crystal	symmetry	system	method	remark	result	lab value
LaZrN2	P4/mmm	-	r²SCAN	-	density of states within about 0.2 eV of the Fermi energy 0.275 states/eV per atom; mean Fermi velocity ⟨vF⟩ 7.548 10⁵ m/s; GH 106.2 GPa; E_Hill 266.0 GPa; elastic tensor component C11 299.3 GPa; elastic tensor component C12 133.8 GPa	-
PdAuCu3	C2/c	+4.5% shear strain between [010] and [100]	PBEsol	-	density of states within about 0.2 eV of the Fermi energy 0.311 states/eV per atom; strain-induced change in total energy 6.132 meV per atom; τ 3.297 GPa	-
rhombohedral PN₉	R-3	-	r2SCAN+D3(BJ)	-	V/N 14.8 Å3/atom	-
C26H12S8	P-1	-	PBEsol+D3	doubtful: the cell may not be fully relaxed	orientationally averaged effective hole mass (harmonic average) 1.184 m₀	-
tetragonal Al₂Co	I4₁/amd	-	PBEsol+DMFT	-	highest long-lived on-site d-electron moment in the paramagnetic (PM) phase 0.160 Bohr magnetons; max. d-shell μ_inst 1.315 Bohr magnetons; quasi-particle mass in units of the bare band mass 1.291	-
Ca2Ni3CuSiGe	P3m1	-	r2SCAN+rVV10	-	computed band gap 0.00 eV	-
KAgO2	Cmcm	-	G0W0+BSE	-	binding energy of the first direct exciton 2.069 eV; lowest optically allowed excitonic transition energy 2.780 eV	-
LiAlS2	R-3m	-	PBEsol	doubtful: the cell is unstable against strain in DFT	elastic tensor component C11 112.4 GPa; elastic tensor component C12 30.31 GPa; elastic tensor component C13 20.36 GPa; elastic tensor component C33 189.5 GPa; elastic tensor component C44 -17.62 GPa	-
hexagonal magnesium monosulfide	P6₃mc	initial space group P63mc	GW (G0W0@PBE)	-	computed band gap 4.92 eV	-
PtCuAsO	P4/nmm	-	LDA	doubtful	density of states within about 0.2 eV of the Fermi energy 0.488 states/eV per atom	-
tetragonal CrVNbN₃	I4mm	using the CrTiNbN₃ cell parameters	PBEsol	doubtful	magnetic moment 0.23 μB per atom	-
perovskite neodymium gallium oxide	-	+1% biaxial strain parallel to (001)	MACE-MPA-0 (machine-learned potential)	-	strain-induced change in total energy 1.930 meV per atom; average in-plane stress (tensile positive) 2.543 GPa	-
tetragonal TiRhAgAl	I-4m2	-	r²SCAN	-	density 7.780 g/cc; ⟨dNN⟩ 2.769 Å; cell length a 3.916 Å; unit cell dimension c 7.949 Å; mean bond length between the Rh site and its 12 nearest neighbours 2.783 Å	-
triclinic C₆H₃I₂NO₃	P-1	-	evGW0@r2SCAN	-	computed min. direct gap 4.824 eV	-
cubic tellurium(VI) fluoride	Im-3m	at p = 6 GPa	LDA	-	elastic tensor component C11 198.6 GPa; elastic tensor component C12 12.84 GPa; elastic tensor component C44 -16.05 GPa	-
LaY3Hf4O14	R-3m	-0.5% biaxial strain in the (0001) plane	PBEsol	-	electron effective mass m* 0.65 m₀	-
orthorhombic AgNaIn₂Te₄	Amm2	-	PET-OMAD-S (machine-learned potential)	-	V/N 35.1 Å3/atom	-
rock-salt indium mononitride	Fm-3m	using the HfN cell parameters	rev-vdW-DF2	-	bulk modulus K 299 GPa	InN (rock-salt, Fm-3m): bulk modulus 163 GPa (high-pressure phase, zero-pressure value, energy-dispersive XRD)
orthorhombic BiAsTe	Pnma	using the BiAsSe cell parameters	r²SCAN	-	density of states within about 0.4 eV of the Fermi energy 0.131 states/eV per atom	-
trigonal Ge₄Si₅C₃	P3m1	+1.6% biaxial strain parallel to (0001)	r²SCAN	-	density of states within about 0.4 eV of the Fermi energy 0.088 states/eV per atom; strain-induced change in total energy 5.672 meV per atom; average in-plane stress (tensile positive) 3.534 GPa	-
tetragonal ordered InAlAs₀.₅P₂.₅	I-4m2	-	PBEsol	-	density of states within about 0.2 eV of the Fermi energy 0.107 states/eV per atom	-
Sr2ZnGeN	P21/m	-	HSE12s	-	V/N 23.5 Å3/atom	-
rhombohedral Ge₅Si₈C	R3m	-3% biaxial strain in (0001), no Poisson relaxation	r²SCAN	-	computed band gap 0.00 eV	-
orthorhombic Ir₅Co	Amm2	uudd state	BLYP	doubtful	ΔE with respect to the parallel-spin start 8.371 meV per Co atom	-